Computed values

| Formula | Case | Functional | Remark | C_Q(²H) [MHz] | η (EFG) |
|---|---|---|---|---|---|
| low-density amorphous structure of InGaZnO₄ at 5.24 grams per cubic centimetre | H atom (neighbours Ga at 1.62 Å (which has 4 O); nearest O at 2.50 and 2.51 Å) at interstitial H (charge -1; as H on metal; nearest metals Ga at 1.6 Å, Zn at 2.4 Å, Zn at 2.4 Å, Zn at 2.8 Å and In at 3.0 Å) | LAK on r2SCAN geometries | such values missed their lab check, which had only other elements; a learned potential made the glass; usually not the lowest form at this charge | 0.062 | 0.16 |